Calculated properties

| crystal | symmetry | theory | CBM effective mass [m₀] |
|---|---|---|---|
| tetragonal Li2GaH5 | I41/amd | r2SCAN | 0.62 |
| monoclinic LiVMoO4Cl | P21/m | r2SCAN+U | 2.90 |
| orthorhombic Rb2ZrO3 | Cmcm | r2SCAN | 0.48 |
| Ba4Te2SeS | P2/m | r2SCAN+rVV10 | 0.42 |